Calculated properties

When the (1 0 0) surface of Cl5Fr2MoO (space group I4mm) (7.3 Å film) is calculated with BEEF-vdW, the magnetic moment is 0.11 μB/atom.
We ran HSE06 on a (100)-cut slab of WB (tungsten monoboride) (about 10 Å thick, with Fe for the outermost W) and found that its magnetic moment is 0.41 μB/atom.